When NpNi2Si2 [I4/mmm, tetragonal] (+2.25% biaxial strain parallel to (110)) is calculated with DFT-PBEsol (remark: doubtful: the result may have an error that comes from the set-up or the analysis), the maximum local spin moment is 3.261 Bohr magnetons. When CrMnPt6 [P4/mmm, tetragonal] (+2% (110) biaxial strain, out-of-plane dimension fixed) is calculated with DFT-r2SCAN, the average nearest-neighbor distance ⟨dNN⟩ is 2.764 angstrom, the shortest Pt–neighbor distance in the first coordination shell is 2.764 angstrom and the distance from Pt to its farthest first-shell neighbor is 2.819 angstrom. When Zr2TiCu3 [P4/mmm, tetragonal] is calculated with DFT-PBEsol, the elastic constant C13 is 130.3 GPa, the elastic constant C33 is 156.4 GPa, the elastic constant C44 is 39.69 GPa, the maximum local spin moment is 0.106 Bohr magnetons, the Poisson's ratio (Voigt–Reuss–Hill average) is 0.405 and the longitudinal sound velocity vl (polycrystalline) is 4.802 km s⁻¹. We ran DFT-HSE06 on Rb3TlNa2Li2Te4 [Fmm2] and found that its atomic volume is 34.3 Å3/atom. We ran DFT-r2SCAN on Pt2In [P63/mmc, hexagonal] (+2% (0001) biaxial strain, out-of-plane dimension fixed) and found that its DOS within ~0.2 eV of EF is 0.319 states/eV per atom, its strain energy per atom is 19.14 meV atom⁻¹ and its ⟨σ∥⟩ (tension positive) is 8.510 GPa. When Li6PO5I [F-43m, cubic] (+1% biaxial strain parallel to (001)) is calculated with DFT-HSE06, the calculated minimum vertical band gap is 6.904 eV, the strain energy per atom is 0.671 meV atom⁻¹ and the ⟨σ∥⟩ (tension positive) is 1.210 GPa. We ran DFT-HSE06 on PbMg2Se2Te [Immm] and found that its unit-cell parameter a is 4.065 angstrom, its b is 6.116 angstrom, its lattice parameter c is 12.41 angstrom, its density is 5.827 g cm⁻³, its average nearest-neighbor distance ⟨dNN⟩ is 2.783 angstrom and its shortest Mg–neighbor distance in the first coordination shell is 2.659 angstrom. When TiZnAl [P63/mmc, hexagonal] is calculated with r2SCAN+D3(BJ)-ATM (remark: doubtful), the DOS within ~0.2 eV of EF is 0.473 states/eV per atom. We ran rev-vdW-DF2 on ordered GaI0.5Br0.5 [C2/m, monoclinic] and found that its unit-cell parameter a is 8.868 angstrom, its b is 4.654 angstrom, its lattice parameter c is 13.97 angstrom, its density is 4.122 g cm⁻³, its average nearest-neighbor distance ⟨dNN⟩ is 2.578 angstrom and its cell angle beta (conventional cell) is 104.5 deg. When C4H6I2N2Zn [Cmcm, orthorhombic] (under 4 GPa pressure) is calculated with r2SCAN+D3(BJ), the calculated energy gap is 3.71 eV. We ran AM05 on BaBiLiSSe2 [Cmcm, orthorhombic] (remark: doubtful: it includes the strain energy of another functional's geometry) and found that its formation energy is -1.28 eV per atom. We ran rVV10 on C18H10Cl2N2O4 [P21/c] (remark: doubtful: the cell isn't fully relaxed) and found that its lowest optical phonon frequency at Γ (imaginary shown as negative) is 27.79 1/cm.